DFT results

Task: estimate the r2SCAN+rVV10 result for a vacuum-separated ZrO2 (100) slab containing 6 cation layers and constructed from the monoclinic structure (space group P21/c) (1×2 lateral cell, bare surfaces) (remark: the same calculation in HSE06 missed its lab check; the k-mesh can miss a band edge).
Answer: ionisation energy (from the bulk band edge, mean of both faces) 7.78 eV

Q: What does HSE06 on r2SCAN+rVV10 geometries give for a free-standing (010) film of 6 cation layers cut from monoclinic (P21/c) HfO2 (at -3% biaxial strain, bare) (remark: this method missed its lab check; the k-mesh can miss a band edge)?
A: The ionisation energy (from the bulk band edge, mean of both faces) is 9.24 eV.